Calculated properties

formula; case; functional; remark; result
bare copper(111); "reaction Si(OH)(OtBu)3 → C12H27O4Si* + H* (by O-H scission; Si(OH)(OtBu)3 = tris(tert-butoxy)(hydroxy)silane) at a full inhibitor layer of butanethiol (bound by BuSH → C4H9S* + ½ H2; 6.1 per nm²), less one molecule per cell,, A = 1.48 nm², P = 10 Pa"; transition-state theory on optB88-vdW//r2SCAN+rVV10; "not checked against measurements; a surface atom is drawn up, over an unknown barrier; from a constrained structure, not a true saddle; the final products' energy is unknown; the inhibitors move aside, over an unknown barrier; with estimated vibrations"; "log10 of the net turnover frequency in s⁻¹ at 150 °C, neglecting competing reactions -23.8; log10 of the net turnover frequency in s⁻¹ at 250 °C, neglecting competing reactions -19.6; log10 of the net turnover frequency in s⁻¹ at 350 °C, neglecting competing reactions -16.7"
OH-terminated monoclinic HfO2(-111) (2.3 terminal and 2.3 bridging OH nm⁻²); reaction O-H* + MoF6 → O-MoF5* + HF (with that O pulled off the surface), A = 1.31 nm², P = 10 Pa; transition-state theory on optB88-vdW//r2SCAN+rVV10; "r2SCAN+rVV10 missed its lab check on sticking probabilities; a lower path may exist; includes a rearrangement of the surface; the adsorbed and transition states count from slightly different forms of the surface; the adsorbed molecule has a nearly broken bond; with estimated vibrations"; "Arrhenius parameter E_a for the rate constant from the adsorbed state at 250 °C 0.58 eV; log10 of the rate constant from the adsorbed state in s⁻¹ at 250 °C 7.6"
bare molybdenum(110); "reaction MoO2Cl2 → MoO2Cl* + Cl* at a full inhibitor layer of butanethiol (bound by BuSH → C4H9S* + ½ H2; 5.9 per nm²), A = 1.54 nm², P = 10 Pa"; transition-state theory on r2SCAN+rVV10; "not checked against measurements; from a constrained structure, not a true saddle; the adsorbed precursor is ionized, so this holds only at about one per cell; the inhibitors move aside, over an unknown barrier; the top may be a constrained point on the way into the layer; with estimated vibrations"; log10 of the frequency factor for reaction of the adsorbed molecule in s⁻¹ at 400 °C 12.2
dehydrated a-SiO2 (1.4 free OH nm⁻², strained and exposed Si); "reaction [C2H6N]* + Ru(EtCp)2 → EtCp* + [C2H6N]Ru(EtCp) (Ru(EtCp)2 = bis(ethylcyclopentadienyl)ruthenium) at a full inhibitor layer of (dimethylamino)trimethylsilane (bound by SiMe3(NMe2) → SiC3H9* + C2H6N*; 0.7 per nm²), A = 1.45 nm², P = 10 Pa"; transition-state theory on ωB97M-V//r2SCAN+rVV10; "not checked against measurements; a higher saddle may lie on the way; from a constrained structure, not a true saddle; one patch of a glass that a learned potential made; the slab has a lower form; with estimated vibrations"; log10 of the rate constant from the adsorbed state in s⁻¹ at 250 °C -34.3
bare TiN(100); "hydridodimethylaluminium adsorbed on a full inhibitor layer of aniline (bound by aniline → C6H6N* + ½ H2; 4.5 per nm²), less one molecule per cell,, 1.78 nm² cell"; r2SCAN+rVV10; not checked against measurements; adsorption energy of the intact molecule, negative when bound -1.92 eV
bare Ru(0001); "H2O adsorbed on a full inhibitor layer of CF3COOH (bound by CF3COOH → C2O2F3* + ½ H2; 6.3 per nm²), 1.57 nm² cell, gas at 10 Pa"; transition-state theory on r2SCAN+rVV10; this method missed its lab check on layers' densities and losses; log10 θ_eq of the intact molecule at 250 °C, neglecting reactions -0.8
Mo native oxide, modeled as a-MoO3 with 4.1 OH/nm²; "reaction Ru(tmm)(CO)3 → Ru(tmm)(CO)2* + CO (Ru(tmm)(CO)3 = tricarbonyl(trimethylenemethane)ruthenium) at a full inhibitor layer of 3-hexyne (bound by hexyne + H* → C6H11*; 2.7 per nm²), 1.46 nm² supercell"; HSE06-D3(BJ)//r2SCAN+rVV10; "not checked against measurements; an unconfirmed saddle; one patch of a glass that a learned potential made"; transition-state destabilization by the inhibitor (positive if raised), inhibited minus uninhibited surface at their respective best sites 0.54 eV
a-Al2O3 with 7.2 F/nm²; "reaction Hf(NMe2)4 → Hf(NMe2)3* + NMe2* (Hf(NMe2)4 = tetrakis(dimethylamido)hafnium) at a full inhibitor layer of aniline (bound by aniline → aniline*; 0.9 per nm²), A = 1.11 nm², P = 10 Pa"; transition-state theory on rev-vdW-DF2//r2SCAN+rVV10; "not checked against measurements; from a constrained structure, not a true saddle; in the adsorbed product the ligand only bridges to the surface; no saddle was found; one patch of a glass that a learned potential made; the product can fall back, so it assumes a further step that takes 1 s; the slab has a lower form; with estimated vibrations"; "log10 of the net turnover frequency in s⁻¹ at 150 °C, neglecting competing reactions 0.4; log10 of the net turnover frequency in s⁻¹ at 250 °C, neglecting competing reactions -3.1; log10 of the net turnover frequency in s⁻¹ at 350 °C, neglecting competing reactions -5.4"
ZnO(0001) (wurtzite, hydroxylated, bridging OH 5.6/nm²); reaction HfCp(NMe2)3 → Hf(C5H5)(NMe2)2* + NMe2* (HfCp(NMe2)3 = (cyclopentadienyl)tris(dimethylamido)hafnium), 1.08 nm² supercell; optB88-vdW//r2SCAN+rVV10; "not checked against measurements; the polar slab has an unscreened field"; reaction energy before product desorption, relative to the separated reactants, with the surface annealed -2.34 eV
clean (010) surface of orthorhombic NiSi (Pnma, b < a and b < c); "reaction Hf(NMe2)4 → C8H23HfN4* + H* (by C-H scission; Hf(NMe2)4 = tetrakis(dimethylamido)hafnium) at a full inhibitor layer of aniline (bound by aniline → C6H6N* + H*; 2.7 per nm²), less one molecule per cell,, A = 1.13 nm², P = 10 Pa"; transition-state theory on rev-vdW-DF2//r2SCAN+rVV10; "not checked against measurements; an unconfirmed saddle; assumes that the H is carried off; the slab has a lower form; with estimated vibrations"; "log10 of the net turnover frequency in s⁻¹ at 150 °C, neglecting competing reactions -12.4; log10 of the net turnover frequency in s⁻¹ at 250 °C, neglecting competing reactions -11.6; log10 of the net turnover frequency in s⁻¹ at 350 °C, neglecting competing reactions -11.1"
disordered RuO2 layer on Ru(0001), with 3.8 OH per nm² (a model of ruthenium's native oxide); "tricarbonyl(trimethylenemethane)ruthenium adsorbed on a full inhibitor layer of acetylacetone (enol) (bound by Hacac + OH* → C5H7O2* + H2O; 2.5 per nm²), 1.57 nm² cell, gas at 10 Pa"; transition-state theory on optB88-vdW//r2SCAN+rVV10; "not checked against measurements; its electronic state is in doubt; one patch of a glass that a learned potential made; with estimated vibrations"; log10 θ_eq of the intact molecule at 250 °C, neglecting reactions -3.3
β-Si3N4(0001) surface with 6.0 Cl atoms and 6.0 NH groups per nm²; reaction N-H* + HfCl4 → N-HfCl3* + HCl, 1.50 nm² supercell; r2SCAN+rVV10; "this method missed its lab check on barriers; a lower path may exist"; "E_a from the adsorbed state 3.66 eV; transition-state energy relative to the separated reactants 3.32 eV"
bare tungsten(110); "H2O adsorbed on a full inhibitor layer of N,N-dimethylaniline (bound by PhNMe2 → C8H10N* + ½ H2; 2.0 per nm²), 1.48 nm² supercell"; rev-vdW-DF2//r2SCAN+rVV10; r2SCAN+rVV10 missed its lab check on layers' densities and losses; adsorption energy of the intact molecule, negative when bound -0.23 eV
H-terminated Ge(100)-(2×1), one H per surface dimer atom; reaction Ge-H* + Si2H6 → Ge-SiH2(SiH3)* + H2, 1.28 nm² supercell; r2SCAN+rVV10; other bonds change too; interatomic distance across the newly formed Si–Ge bond in the relaxed product 2.38 Å
bare TiN(100) versus amorphous Si3N4 with 4.3 NH2 and 4.3 NH per nm²; initial uptake of bis(acetylacetonato)dicarbonylruthenium with no inhibitor, precursor at 10 Pa; transition-state theory on optB88-vdW//r2SCAN+rVV10 (no better than guessing on published processes); "r2SCAN+rVV10 missed its lab check on sticking probabilities; first steps on ideal surfaces, not a film's selectivity; one patch of a glass that a learned potential made; the slab has a lower form; this approach missed its lab check on selectivity; uptake on Si3N4 may be too low; uptake on TiN(100) may be too high"; "log₁₀ of the uptake selectivity ratio, TiN(100) over Si3N4, at 150 °C 11.7; log₁₀ of the uptake selectivity ratio, TiN(100) over Si3N4, at 250 °C 10.1; log₁₀ of the uptake selectivity ratio, TiN(100) over Si3N4, at 350 °C 9.0"
bare c-TaN(100) (distorted); "reaction MoO2Cl2 → MoO2Cl* + Cl* at a full inhibitor layer of (dimethylamino)trimethylsilane (bound by SiMe3(NMe2) → SiC5H14N* + ½ H2; 1.9 per nm²), A = 1.54 nm², P = 10 Pa"; transition-state theory on optB88-vdW//r2SCAN+rVV10; "not checked against measurements; an unconfirmed saddle; its electronic state is in doubt; the ideal slab's distortion is peculiar to this cell; with estimated vibrations"; "log10 of the rate constant from the adsorbed state in s⁻¹ at 400 °C 12.4; log k_b (base 10, backward reaction, s⁻¹) at 400 °C 10.4; log10 of the one-way (forward) rate per site in s⁻¹ at 400 °C, with no reverse reaction 4.2"